First-principles data

formula & case & theory & remark & energy of solution of silicon from α-cristobalite, releasing monoclinic HfO$_2$ [eV per Si] & change in vacuum-level offset upon doping (face nearer the dopants minus far face) [eV] \\
\hline
freestanding Hf$_{0.5}$Zr$_{0.5}$O$_2$ membrane with (101) faces and 6 cation layers, derived from the tetragonal P42/nmc polymorph & indexed on a 3.6 × 3.6 × 5.2 Å cell, Hf and Zr in alternate planes, bare, doped with 1 Si for Hf per 45 Å² cell, dopants in the outermost cation layer & r²SCAN on r²SCAN+rVV10 geometries & not checked against measurements; the doped film is only metastable & 0.532 & 0.12 \\